Calculated properties

Crystal & Symmetry & Method & Result \\
\hline
Co1 F6 K1 Sb1 & #143 & r2SCAN+U & net spin moment 0.33 μB per atom \\
Ac1 Ca1 Zn2 & #225 & r2SCAN & computed E$_g$ (with SOC) 0.00 eV \\
Cu1 Ge2 La1 Pt1 & #129 & r2SCAN & interband part of Im ε(ω) at a photon energy of 3 eV 12; interband part of Im ε(ω) at a photon energy of 5 eV 6.9 \\
C$_{17}$H$_{17}$NO & #4 & r2SCAN+rVV10 shifted to the HSE06 gap & RI (long-wavelength limit) 1.86; optical dielectric constant 3.46; n(589 nm) 1.95; birefringence Δn at long wavelengths 0.236; Δn at 589 nm 0.319; Abbe coefficient 12 \\
CuCoPdO4 & Imma & r2SCAN+U & computed bandgap energy 0.71 eV \\
PrCu2In & Fm-3m & r2SCAN & real part ε$_1$ of the complex permittivity for 633 nm light 5.6; ε$_2$ at 633 nm 22 \\
Bi2 O12 S3 & #15 & r2SCAN & hole effective mass along b 2.2 m₀; hole effective mass at 4° from the c axis 7.7 m₀; hole effective mass at 4° from the a* axis 19 m₀ \\
Bi1 C2 Ga1 Hf4 & #187 & r2SCAN & number of 5d electrons per hafnium atom in filled states 3.0; number of 4s electrons per gallium atom in filled states 1.2; band center ε_4s − E$_F$ of occupied Ga states -6.05 eV; number of 4p electrons per gallium atom in filled states 2.2; band center ε_4p − E$_F$ of occupied Ga states -2.26 eV; number of 2p electrons per carbon atom in filled states 3.3 \\